Simulation summary

gas-phase reaction BiH2(iPr) → BiH3 + propene by CCSD(T)//PBE0-D3(BJ) (remark: not checked against measurements) => reaction enthalpy change, ΔH_rxn (298 K) 89.9 kJ mol⁻¹
gas-phase reaction Ge(OEt)4 + H2O → Ge(OH)(OEt)3 + EtOH by ωB97M(2)//PBE0-D3(BJ) (remark: not checked against measurements) => reaction enthalpy change, ΔH_rxn (298 K) 5.8 kJ mol⁻¹
amorphous In-Ga-Zn oxide (In:Ga:Zn = 3:1:1), O atom (bonded to 2 In, 1 Ga and 1 Zn at 1.99 to 2.18 Å), defect-free, quenched sample 1 by r2SCAN with semicore states (remark: such values missed their lab check; a learned potential made the glass) => electric quadrupole coupling constant C_Q of the O-17 nucleus 2.36 MHz
[Ru(OH)3(H2O)3]⁺(aq)/[Ru(OH)3(H2O)3](aq) half-cell by LC-ωPBE-D3(BJ)/SMD//B3LYP-D4 with no outer waters and a literature proton hydration energy (remark: the same calculation in ωB97M-V/SMD missed its lab check; the method's mean absolute error on like measurements is 0.44 V) => standard potential E° vs. SHE 0.50 V